Q: What does LAK ΔSCF on r2SCAN geometries give for an O atom (neighbours Zn at 1.92 Å (which has 4 O), In at 2.04 Å (4 O), In at 2.11 Å (5 O); 3.0 Å from the defect) at an O vacancy (charge 0; the missing O was bonded to 2 In and 1 Ga; nearest metals Ga at 1.6 Å, In at 1.8 Å, In at 2.4 Å, Ga at 3.4 Å and In at 3.6 Å) in underdense amorphous InGaZnO₄ of density 4.75 g/cm³ (remark: not checked against measurements; a learned potential made the glass)?
A: The O 1s core-level binding energy shift relative to the O average in the defect-free film is -0.12 eV.

Task: estimate the PBEsol ΔSCF on r2SCAN geometries result for an oxygen divacancy in monoclinic hafnium oxide (charge 0, on the O site with 4 Hf at 2.14 to 2.25 Å, atom: O with 4 Hf at 2.11 to 2.29 Å, 2.5 Å from the defect) (remark: such values missed their lab check).
Answer: O 1s binding energy shift with respect to the corresponding site in the pristine bulk 0.06 eV and O 1s core-level binding energy shift relative to the average over O sites in the perfect crystal 0.30 eV

Task: estimate the HSE06 ΔSCF on r2SCAN+rVV10 geometries result for an O atom (in C5MoO5; bonded to C; 2.7 Å above the adsorbate-free surface's top heavy atom; one of 4 alike) of the adsorbed product of the step Mo(CO)6 → Mo(CO)5* + CO on β-Si₃N₄(0001) slab terminated by 6.0 NH₂ and 6.0 NH per square nanometer of surface (adsorbed at a surface density of 0.67 × 10¹⁴ per cm²) (remark: not checked against measurements; the product may have lower forms).
Answer: core-level O 1s binding-energy shift (relative to O bonded to C in gaseous hexacarbonylmolybdenum) -2.48 eV

Q: What does LAK ΔSCF on r2SCAN geometries give for an O atom (neighbours Zn at 2.01 Å (which has 4 O), Zn at 2.04 Å (5 O), In at 2.12 Å (5 O), In at 2.15 Å (5 O); 2.12 Å from the defect) at an O vacancy (charge +2; the missing O was bonded to 1 In, 1 Ga and 2 Zn; nearest metals Zn at 1.8 Å, In at 2.1 Å, Zn at 2.5 Å, Ga at 2.7 Å and Zn at 3.1 Å) in In-Ga-Zn oxide (amorphous, 2:1:3 metal atomic ratio) (remark: not checked against measurements; a learned potential made the glass; includes a lasting rearrangement of the glass; without the cell's charged background, about 0.2 eV higher per unit of positive charge)?
A: The O 1s core-level binding energy shift relative to the O average in the defect-free film is 0.19 eV.